First-principles data

Q: What does optB88-vdW//rev-vdW-DF2 give for cyclo[C(CH2CH2)CH(O)CHCHCHCH]* + O* → cyclo[C(CHCH2)CH(O)CHCHCHCH]* + OH* on Ru(10-15) (remark: the same calculation in rev-vdW-DF2 missed its lab check; a lower path, on which other bonds change too, may exist)?
A: The transition-state energy relative to the separately adsorbed reactants is 1.75 eV.

Q: What does rev-vdW-DF2 give for the reaction Rh(cod)(Cp)* → Rh(cyclo[CH2CH2CHCHCH2CHCHCH])(Cp)* + H* on Rh(111) precovered with 7.6 O per nm² (1.57 nm² cell, cod: 1,5-cyclooctadiene) (remark: this method missed its lab check on clean surfaces' barriers; the layer rearranges into a higher form than its reference, and a lower one may exist; the search may have missed a lower arrangement of the layer; any barrier to entering the layer is left out)?
A: The saddle-point energy with respect to the gaseous reactant is -0.54 eV.

Q: What does r²SCAN give for an O atom (bonded to 2 In and 2 Zn; 2.96 Å from the defect) at interstitial H (charge -1; as H on metal; nearest metals Zn at 1.6 Å, Zn at 1.7 Å, Ga at 2.7 Å, Zn at 3.1 Å and In at 3.1 Å) in low-density non-crystalline InGaZnO4 (mass density 5.24 g/cm³) (remark: such values missed their lab check; a learned potential made the glass; usually not the lowest form at this charge)?
A: The ¹⁷O NMR quadrupolar coupling parameter C_Q is -3.39 MHz and the asymmetry parameter η of the electric field gradient tensor is 0.72.

Task: estimate the r2SCAN on HSE06 geometries result for interstitial vanadium (V, which isn't a vacancy) in diamond cubic Si [Fd-3m] (charge 0, spin 5/2, about Td symmetry, nucleus: V with 10 Si at 2.49 to 2.73 Å, part of the defect and with the most spin) (remark: the ground state is unsure).
Answer: Voronoi spin population of the atom 2.714 electrons